First-principles data

At the r2SCAN+rVV10, from the elastic constants level, BaBe8As2P4 [No. 71] shows a compressional wave speed in the polycrystal of 6.99 km s⁻¹, a transverse elastic wave velocity v_t of the polycrystalline material of 4.34 km s⁻¹ and a Θ_D (elastic) of 573 K.

At the r2SCAN+rVV10, from the elastic constants level, AlGe2Si2As [Pmn21] shows a compressional wave speed in the polycrystal of 6.37 km s⁻¹, a transverse elastic wave velocity v_t of the polycrystalline material of 3.80 km s⁻¹ and a Θ_D (elastic) of 447 K.

According to r2SCAN, from the elastic constants, KGeB3 [No. 166] has a compressional wave speed in the polycrystal of 7.41 km s⁻¹, a transverse elastic wave velocity v_t of the polycrystalline material of 4.69 km s⁻¹ and a Θ_D (elastic) of 638 K.

According to r2SCAN+rVV10, from the elastic constants, PtSiS [No. 198] has a compressional wave speed in the polycrystal of 5.77 km s⁻¹, a transverse elastic wave velocity v_t of the polycrystalline material of 3.28 km s⁻¹ and a Θ_D (elastic) of 427 K.

At the r2SCAN, from the elastic constants level, Cs2CuNbTe4 [Pca21] shows a compressional wave speed in the polycrystal of 2.14 km s⁻¹, a transverse elastic wave velocity v_t of the polycrystalline material of 1.16 km s⁻¹ and a Θ_D (elastic) of 111 K.

According to r2SCAN, from the elastic constants, Li6C3Cl2 [No. 14] has a compressional wave speed in the polycrystal of 6.51 km s⁻¹, a transverse elastic wave velocity v_t of the polycrystalline material of 3.65 km s⁻¹ and a Θ_D (elastic) of 510 K.

According to r2SCAN, from the elastic constants, GeRe2O6 [No. 162] has a compressional wave speed in the polycrystal of 7.17 km s⁻¹, a transverse elastic wave velocity v_t of the polycrystalline material of 4.11 km s⁻¹ and a Θ_D (elastic) of 630 K.

According to r2SCAN+rVV10, from the elastic constants, Zn2InPS2 [No. 36] has a compressional wave speed in the polycrystal of 5.18 km s⁻¹, a transverse elastic wave velocity v_t of the polycrystalline material of 2.74 km s⁻¹ and a Θ_D (elastic) of 327 K.